Q: What does r2SCAN with spin-orbit coupling, ΔSCF scaled to measurement give for CaAl2O4 (P21/m)?
A: The Bi³⁺ ¹S_0 → ³P_1 absorption energy is 4.10 eV and the Bi³⁺ emission band position is 3.32 eV.